Computed values

PET-OMAD-S (machine-learned potential) run on InAl5P2As4 (space group P3m1, no. 156) finished: Voigt–Reuss–Hill shear modulus = 34.66 GPa, VRH Young's modulus = 89.10 GPa, elastic stiffness coefficient c11 = 121.6 GPa, elastic stiffness coefficient c12 = 46.42 GPa, elastic stiffness coefficient c13 = 37.88 GPa, elastic stiffness coefficient c33 = 135.4 GPa
BEEF-vdW run on β-cristobalite SiO2 (space group I-42d, no. 122) finished: Voigt–Reuss–Hill shear modulus = 31.22 GPa, VRH Young's modulus = 68.87 GPa, elastic stiffness coefficient c11 = 88.71 GPa, elastic stiffness coefficient c12 = -34.53 GPa, elastic stiffness coefficient c13 = 20.46 GPa; vs expt.: SiO2 (amorphous, fused quartz): shear modulus 31.2 GPa (298 K), Young's modulus 73 GPa
MACE-MPA-0 (machine-learned potential) run on Zr2TiMoSi4 (space group Pm, no. 6) finished: Voigt–Reuss–Hill shear modulus = 91.36 GPa, VRH Young's modulus = 229.0 GPa, VRH Poisson's ratio = 0.253, longitudinal wave speed cL in a polycrystal = 6.985 km s⁻¹, aggregate shear-wave velocity VS = 4.014 km s⁻¹, θD from the mean sound velocity = 526.1 K
MACE-MPA-0 (machine-learned potential) run on La3Li2Sn2 (space group Immm, no. 71) finished: Voigt–Reuss–Hill shear modulus = 16.83 GPa, VRH Young's modulus = 43.77 GPa, VRH Poisson's ratio = 0.300, longitudinal wave speed cL in a polycrystal = 3.307 km s⁻¹, aggregate shear-wave velocity VS = 1.768 km s⁻¹, θD from the mean sound velocity = 190.4 K